Computed values

At the rev-vdW-DF2 level, adjacent substitutional niobium (on the tungsten site) and oxygen (on the selenium site) in free-standing monolayer 2H-WSe₂ (remark: a carrier spreads over the cell; not checked against measurements) shows a formation energy when neutral (from bcc Nb, O2 gas, bcc W and solid Se) of -2.80 eV. At the rev-vdW-DF2 level, substitutional phosphorus on the sulfur sublattice of an unsupported 2H-MoS₂ monolayer at 2% tensile biaxial strain (remark: not checked against measurements) shows a formation energy when neutral (from black P and α-S) of 1.85 eV.